Crystal	Space group	System	Functional	Remark	Result
BaNi3P2	C2/m	(100) face, 6.6 Å slab	DFT (r2SCAN)	-	density of states within about 0.2 eV of the Fermi level 0.598 states/eV per atom
LaScNi2Si2	P-3m1	(11-20) face, 4.1 Å slab	DFT (r2SCAN)	-	surface energy 1.51 J/m²
La2Ni4AuSb3	P-4m2	substitutional Ag on the Au site (Ag_Au), substituted fraction x = 1/4	WC	-	density of states within about 0.4 eV of the Fermi level 0.593 states/eV per atom
CuAl11	C2/m	(100) face, 21.7 Å slab	DFT (r2SCAN)	-	surface energy 0.84 J/m²
Mn2Zr2CGe2	I4/mmm	(100) face, 5.7 Å slab	PBEsol+DMFT	-	largest lasting moment of a d shell in the paramagnet 3.501 μB; largest instantaneous moment of a d shell 3.671 μB
FeAl2	Fd-3m	substitutional Si on the Al site (Si_Al) (14-fold site), substituted fraction x = 1/16	DFT-PBEsol	doubtful	largest spin moment on one atom 0.554 μB
Mg5SbZn3S9	P1	intermediate pair	DFT (LDA)	doubtful: it includes the strain energy of another functional's geometry	interaction energy of the pair (negative for attraction) -0.272 eV
IrAg2Zn5	C2/m	-	hybrid DFT (HSE06)	-	density of states within about 0.4 eV of the Fermi level 0.244 states/eV per atom
Y2IrNi	Fm-3m	neutral Ir vacancy (V_Ir), 32-atom supercell	DFT-PBEsol	-	density of states within about 0.4 eV of the Fermi level 0.558 states/eV per atom
Pd3Ni	-	(0001)-oriented slab, around 9 angstroms thick, outermost palladium swapped out for cobalt	DFT (r2SCAN)	-	magnetic moment 1.11 μB per atom
Cd5ZnS5Te	P3m1	substitutional Hg on the Cd site (Hg_Cd) (site 3 of 5), substituted fraction x = 1/20	BEEF-vdW	-	theoretical gap between filled and empty levels 0.000 eV
Zr4GaCo	I422	-	DFT (r2SCAN)	-	density 7.120 g/cm³; mean distance to the nearest neighbour 2.747 Å; mean distance from Co to its 10 nearest neighbours 2.775 Å; mean distance from Ga to its 10 nearest neighbours 2.775 Å
PdAu2Sn2Sb2	C2/m	(010) face, 10.6 Å slab	DFT-PBEsol	-	work function 4.54 eV
CaMnRhP2	I-4m2	(100) face, 7.9 Å slab	hybrid DFT (HSE06)	-	density of states within about 0.2 eV of the Fermi level 0.266 states/eV per atom; spin polarisation near the Fermi level 49.81 %; largest spin moment on one atom 3.859 μB
SrRh2Zn2	I4/mmm	(100) face, 10.6 Å slab	hybrid DFT (HSE06)	-	theoretical band gap 0.00 eV
La3Y5ScGa6	F222	-	PET-MAD-S 1.6 (machine-learned potential)	-	formation energy -0.51 eV per atom